DFT results

According to rev-vdW-DF2, an ordered monolayer of the carboxylic acid C12H24O2 (R-COOH → RCOO* + H*, R = undecyl, H* on a surface anion) on pristine m-HfO2(-111) (4.58 molecules per nm², 2 per cell) (remark: this kind of calculation missed its lab check; such tilts were far too large) has a mean tilt of the tails from the surface normal of 42 degrees. According to rev-vdW-DF2, an ordered monolayer of the phosphonic acid C12H27O3P (R-PO(OH)2 → RPO3* + H2, R = dodecyl) on pristine (110) facet of Ta (3.72 molecules per nm², 2 per cell) (remark: this kind of calculation missed its lab check; such tilts were far too large) has a mean tilt of the tails from the surface normal of 48 degrees.